Computed values

At the rev-vdW-DF2 level, the band of the Ge-H stretch of GeH bonded to three Ge (one mode per cell) beside the reacting site before the step SiH2Cl2(g) → SiHCl2* + H* (at two bonded surface atoms (bare Ge and bare Ge)) on Ge(110) with adsorbed H covering the rest of the surface (1.4 nm² surface cell) (remark: not checked against measurements) shows an infrared intensity (per cell, field normal to the surface) of 15 km/mol. At the r2SCAN+rVV10 level, the band of the skeletal bend at CH bonded to two C and Hf (the 2nd highest in wavenumber of 3 such; 2 modes per cell) at the reacting site after the step O-H* + Hf(MeCp)2Me(OMe) → O-Hf(MeCp)2Me* + MeOH on α-cristobalite SiO2(101) surface with 4.9 single silanol groups per nm² (1.6 nm² surface cell) (remark: not checked against measurements; the product may have lower forms) shows an infrared intensity (per cell, field normal to the surface) of 0.1 km/mol. According to rev-vdW-DF2, the band of the rock of CH3 bonded to Si (the highest in wavenumber of 3 such; 3 modes per cell) at the reacting site after the step O-H* + SiMe3(NMe2) → O-SiMe3* + HNMe2 on hydroxyl-covered monoclinic ZrO2(001) with 7.5 bridged OH groups per nm² (1.1 nm² surface cell) (remark: not checked against measurements; the product may have lower forms) has an infrared intensity (per cell, field normal to the surface) of 27 km/mol. At the rev-vdW-DF2 level, the band of the C-C stretch of CH3 bonded to C (mixed with the skeletal bend at SiH2 bonded to N and O; bend of OH bonded to Ga and In; the 4th highest in wavenumber of 4 such; one mode per cell) at the reacting site before the step O-SiH2(NHtBu)* + H2O → O-SiH2(OH)* + tBuNH2 (earlier: SiH2(NHtBu)2 binds at O-H and loses NHtBu as tBuNH2) on amorphous InGaZnO4 with 6.9 OH per nm² (1.2 nm² cell) (remark: not checked against measurements; one small patch, and a learned potential made the glass) shows an infrared intensity (per cell, field normal to the surface) of 14 km/mol. According to PBEsol, the band of the C-H stretch of CH3 bonded to N (one mode per cell) at the reacting site after the step O-H* + Hf(NMe2)4 → O-Hf(NMe2)3* + HNMe2 on Si0.5Ge0.5(100) in which the dimer Si carries OH and the dimer Ge carries H, alternating sides along the row (1.2 nm² surface cell) (remark: not checked against measurements; one random arrangement of the alloy; the product may have lower forms) has an infrared intensity (per cell, field normal to the surface) of 12 km/mol. At the r2SCAN+rVV10 level, the band of the Si-Cl stretch of Cl bonded to Si (2 modes per cell) at the reacting site after the step SiH2Cl2(g) → SiH2Cl* + Cl* (at two neighbouring top atoms (bare Si and bare Si)) on Si(111) with adsorbed H covering the rest of the surface (1.2 nm² surface cell) (remark: not checked against measurements; the product may have lower forms) shows an infrared intensity (per cell, field normal to the surface) of 29 km/mol. At the r2SCAN+rVV10 level, the band of the rock of CH3 bonded to Al (the lower in wavenumber of 2 such; one mode per cell) at the reacting site after the step AlMe3 → AlMe2* + Me* on uncovered (0001) face of ruthenium (1.0 nm² surface cell) (remark: not checked against measurements; the product may have lower forms) shows an infrared intensity (per cell, field normal to the surface) of 0.1 km/mol. According to r2SCAN+rVV10, the band of the bend of CH bonded to two C and Ru (the 6th highest in wavenumber of 7 such; 2 modes per cell) at the reacting site after the step Ru(chd)(CO)3 → Ru(chd)(CO)2* + CO (chd = 1,3-cyclohexadiene) on β-Si3N4(0001) with 6.0 NH2/nm² and 6.0 NH/nm² (1.5 nm² surface cell) (remark: not checked against measurements; the product may have lower forms) has an infrared intensity (per cell, field normal to the surface) of 4.6 km/mol. At the r2SCAN+rVV10 level, the band of the C-H stretch of CH bonded to two C and Hf (10 modes per cell) at the reacting site after the step O-H* + HfCp2Cl2 → O-Hf(C5H5)2Cl* + HCl on hydroxylated monoclinic HfO2(-111), with 2.3 terminal OH and 2.3 bridging OH per nm² (1.3 nm² cell) (remark: not checked against measurements; the product may have lower forms) shows an infrared intensity (per cell, field normal to the surface) of 20 km/mol. According to PBEsol, the band of the Rh-O stretch of O bonded to Mo and Rh (one mode per cell) at the reacting site after the step MoO2Cl* → MoO2* + Cl* (earlier: MoO2Cl2 dissociates at its bond to Cl) on bare Rh(111) (1.0 nm² cell) (remark: not checked against measurements; the product may have lower forms) has an infrared intensity (per cell, field normal to the surface) of 4.7 km/mol. At the rev-vdW-DF2 level, the band of the C-H stretch of CH bonded to two C and Co (2 modes per cell) at the reacting site after the step aniline → NHPh* + H* (aniline dissociates at a bond to H) on bare Co(0001) (0.8 nm² cell) (remark: not checked against measurements; the product may have lower forms) shows an infrared intensity (per cell, field normal to the surface) of 0.5 km/mol. According to PBEsol, the band of the O-H stretch of hydrogen-bonded OH bonded to Hf (one mode per cell) at the reacting site after the step O-H* + O-Hf(OH)3* → (O)2Hf(OH)2* + H2O (earlier: HfCl4 binds at O-H and loses Cl as HCl, then H2O replaces the grafted group's Cl with OH, releasing HCl (three times)) on α-Al2O3(0001) (hydroxylated, bridging OH: 15.3 nm⁻²) (1.4 nm² surface cell) (remark: not checked against measurements; the product may have lower forms; rough, from few k-points) has an infrared intensity (per cell, summed over both in-plane directions) of 280 km/mol. According to PBEsol, the band of the bend of OH bonded to three La (the lower in wavenumber of 2 such; one mode per cell) at the reacting site before the step O-H* + SiMe3(NMe2) → O-SiMe3* + HNMe2 on hydroxylated h-La2O3(0001) (10.0 OH nm⁻²) (1.2 nm² surface cell) (remark: not checked against measurements; one of several forms of this termination; rough, from few k-points) has an infrared intensity (per cell, summed over both in-plane directions) of 110 km/mol. At the rev-vdW-DF2 level, the band of the symmetric C-H stretch of CH3 bonded to C (the lower in wavenumber of 2 such; one mode per cell) at the reacting site after the step ZnEt2 → ZnEt* + Et* on bare Ir(111) (1.0 nm² cell) (remark: not checked against measurements; the product may have lower forms) shows an infrared intensity (per cell, field normal to the surface) of 0.3 km/mol. According to r2SCAN+rVV10, the band of the skeletal bend at Y bonded to six O (mixed with the skeletal bend at Si bonded to three C and O; one mode per cell) at the reacting site after the step O-H* + SiMe3(NMe2) → O-SiMe3* + HNMe2 on hydroxylated bixbyite Y2O3(111) surface with 3.1 bridging OH/nm² (1.9 nm² surface cell) (remark: not checked against measurements; the product may have lower forms; less sure, as it couples to atoms that were held) has an infrared intensity (per cell, field normal to the surface) of 1.4 km/mol. At the r2SCAN+rVV10 level, the band of the rock of CH3 bonded to Si (the 3rd highest in wavenumber of 3 such; one mode per cell) at the reacting site after the step SiMe3(NMe2) → SiMe3* + NMe2* on uncovered (111) face of copper (0.9 nm² surface cell) (remark: not checked against measurements; the product may have lower forms) shows an infrared intensity (per cell, field normal to the surface) of 0.0 km/mol. According to PBEsol, the band of the antisymmetric C-H stretch of CH3 bonded to N (2 modes per cell) at the reacting site after the step SiMe3(NMe2) → SiMe3* + NMe2* on pristine InAs(110) (1.6 nm² surface cell) (remark: not checked against measurements; the product may have lower forms) has an infrared intensity (per cell, field normal to the surface) of 4.5 km/mol. According to rev-vdW-DF2, the band of the Ru-C stretch of C bonded to O and Ru (mixed with the skeletal bend at C bonded to three C and Ru; skeletal bend at Ru bonded to three Al and six C; one mode per cell) at the reacting site after the step Ru(dmbd)(CO)3 → Ru(dmbd)(CO)2* + CO* (dmbd = 2,3-dimethylbutadiene) on uncovered (111) face of aluminum (1.1 nm² surface cell) (remark: not checked against measurements; the product may have lower forms) has an infrared intensity (per cell, field normal to the surface) of 0.4 km/mol. At the PBEsol level, the band of the antisymmetric Mo-Cl stretch of Cl bonded to Mo (one mode per cell) at the reacting site after the step MoO2Cl2 → MoOCl2* + O* on uncovered (111) face of platinum (1.1 nm² surface cell) (remark: not checked against measurements; the product may have lower forms) shows an infrared intensity (per cell, field normal to the surface) of 0.1 km/mol. According to PBEsol, the band of the antisymmetric deformation of CH3 bonded to Si (6 modes per cell) at the reacting site after the step O-H* + SiMe3(NMe2) → O-SiMe3* + HNMe2 on TiN(111) with a full layer of O on the sites of the next N layer and H on one O in three (0.9 nm² surface cell) (remark: not checked against measurements; an idealized termination; the product may have lower forms) has an infrared intensity (per cell, field normal to the surface) of 14 km/mol.